Simulation summary

Q: What does r²SCAN with HSE06 band edges give for Ni3Si on Si(111), with segregated Ge (remark: this method failed its lab check)?
A: The electron barrier is 0.58 eV and the hole barrier is 0.54 eV.

Task: estimate the r²SCAN+rVV10 result for the Au(001)/YVO4(100) interface.
Answer: spacing 2.14 Å

Task: estimate the r²SCAN with HSE06 band edges result for largely disordered Au3Cr on amorphous Al2O3 with 7 O/nm² between them (remark: a learned potential made the glass; doubtful).
Answer: hole barrier 2.431 eV

Task: estimate the r²SCAN+rVV10 result for R-3c AlF3(10-14) on Fm-3m Pt(110) (remark: this method missed its lab check).
Answer: electronic permittivity of the film along the normal 1.99

Task: estimate the r²SCAN result for a V3Rh/ZnO(10-10) stack.
Answer: interface energy 1.34 J/m²

Q: What does r²SCAN+rVV10 give for tetragonal MoSi2(101) on top of rhombohedral CaCN2(01-12)?
A: The shortest distance across is 1.84 Å and the interface dipole is 2.49 eV.

Task: estimate the r²SCAN+rVV10 with HSE06 band edges result for rhombohedral B6As(10-11) on top of M'-GdTaO4(010) (remark: 4f levels left out).
Answer: valence offset (film less substrate) 2.61 eV and conduction offset (film less substrate) 0.40 eV

Q: What does r²SCAN+rVV10 give for F-43m BeTe(110) on Cmce LaOS(111)?
A: The work of separation is 0.39 J/m², the shortest distance across is 2.07 Å and the interface dipole is 0.92 eV.

Q: What does r²SCAN+rVV10 with HSE06 band edges give for CrB-type NiB(111)/monoclinic YTaO4(010) (remark: this method failed a lab check: a barrier's change between two metals on one substrate)?
A: The electron barrier is 0.57 eV and the hole barrier is 5.07 eV.

Task: estimate the r²SCAN+rVV10 result for Pm-3m YAg(100) on P-1 HfZrO4(001) [baddeleyite (001)] (remark: this method failed a lab check: work of separation).
Answer: work of separation 3.06 J/m²

Q: What does r²SCAN+rVV10 give for I-42d CuInSe2(101) on I-42d ZnGeAs2(101), fit 2 (remark: this method missed its lab check)?
A: The valence offset (film less substrate) is -0.21 eV and the conduction offset (film less substrate) is -0.79 eV.

Task: estimate the r²SCAN+rVV10 result for trigonal La2O3(0001) on top of rhombohedral KLaTe2(10-14).
Answer: work of separation 0.87 J/m², shortest distance across 2.15 Å and interface dipole -0.65 eV

Task: estimate the HSE06 with spin–orbit coupling result for the In0.25Ga0.75As0.3125P0.6875–AlAs heterointerface on a (001) AlAs0.8125P0.1875 substrate.
Answer: electron barrier from the first layer into the second -0.090 eV, hole barrier from the first layer into the second 0.268 eV, theoretical first layer's gap 1.758 eV and theoretical second layer's gap 1.936 eV

Q: What does r²SCAN+rVV10 give for chalcopyrite AgGaTe2(103) on top of chalcopyrite AgAlTe2(103), lattice match 3?
A: The work of separation is 1.13 J/m², the shortest distance across is 2.62 Å and the interface dipole is -0.39 eV.

Task: estimate the r²SCAN+rVV10 with HSE06 band edges result for antifluorite Rh2P(100)/cubic GaSb(100) (remark: this method failed a lab check: a barrier's change between two metals on one substrate).
Answer: electron barrier 0.44 eV and hole barrier 0.17 eV

Task: estimate the r²SCAN result for crystalline Pt3Al on amorphous Al2O3 (remark: a learned potential made the glass; this method failed its lab check).
Answer: effective work function 5.055 eV